DFT results

Calculations on GaN (wurtzite), In content 16.7% of cation sites ((0001)-oriented film at +2% biaxial strain, single Ga40In8N48 special quasirandom structure, monodomain) with r²SCAN (remark: not checked against measurements) yield a second-order elastic constant C11 of 297 GPa, a second-order elastic constant C12 of 100 GPa, a second-order elastic constant C13 of 88 GPa, a second-order elastic constant C33 of 320 GPa and a second-order elastic constant C44 of 90 GPa.
With r²SCAN, we obtain for yttrium-doped HfO2 in the polar Pca2_1 phase, Y on 6.25% of cation sites with compensating V_O on 1.56% of O sites (single-domain (111) epitaxial film at 0% in-plane biaxial strain, single Hf30Y2O63 SQS, 1 ∥ long axis, 3 ∥ polarization defined relative to the fluorite phase) (remark: not checked against measurements) a second-order elastic constant C11 of 367 GPa, a second-order elastic constant C22 of 397 GPa, a second-order elastic constant C33 of 396 GPa, a second-order elastic constant C23 of 129 GPa, a second-order elastic constant C13 of 110 GPa and a second-order elastic constant C12 of 143 GPa.